First-principles data

formula & space group & method & lattice constant a [Å] \\
\hline
CoCrTi$_{2}$ & #225 & DFT-PBEsol & 5.905 \\